First-principles data

Formula & Symmetry & Case & Functional & Remark & Result \\
\hline
Si(100)-(2×1), with one H on each dimer atom, carrying the product of Mo(CO)6 → Mo(CO)5* + CO & - & H2 adsorbed, 1.18 nm² cell & transition-state theory on rev-vdW-DF2//r²SCAN+rVV10 & not checked against measurements & log10 of the rate coefficient for molecular desorption in s⁻¹ at 150 °C 12.3; log10 of the rate coefficient for molecular desorption in s⁻¹ at 250 °C 12.2; log10 of the rate coefficient for molecular desorption in s⁻¹ at 350 °C 12.2; log10 of the rate coefficient for molecular desorption in s⁻¹ at 450 °C 12.1 \\
Li2Sb & P-62c & r2SCAN structure & r²SCAN + spin-orbit coupling & - & mean Fermi velocity v$_{F}$ 8.87 ×10⁵ m/s \\